Calculated properties

Formula; Space group; Method; Result
Y₄ZnPSe₂; No. 10; r2SCAN meta-GGA; "450 nm reflectance 30 %; 550 nm reflectance 30 %; 633 nm reflectance 34 %; 650 nm reflectance 36 %"
C₂₆H₈F₂N₄S₄; No. 2; r2SCAN+rVV10; E(VB) − E(VB−1) 0.27 eV